Ti4InC2Sb (P-6m2) was studied in r2SCAN, where its C 2p orbital occupancy per atom equals 3.4, its occupied C 2p band centre relative to E_F equals -3.63 eV, its Sb 5s orbital occupancy per atom equals 1.6, its occupied Sb 5s band centre relative to E_F equals -10.28 eV and its Sb 5p orbital occupancy per atom equals 3.5.
Y3Sc2Sn3 (P63/mcm) was studied in r2SCAN, where its Y local moment equals 0.05 Bohr magnetons and its Sc local moment equals 0.15 Bohr magnetons.
Within r2SCAN, Sr3PdIn3Ge2 (P-62m) is found to have a C11 of 85.8 GPa, a C12 of 27.2 GPa, a C13 of 36.3 GPa, a C33 of 93.6 GPa and a C44 of 45.4 GPa.
HfPdP (P-62m) was studied in r2SCAN, where its bulk modulus B equals 174 GPa.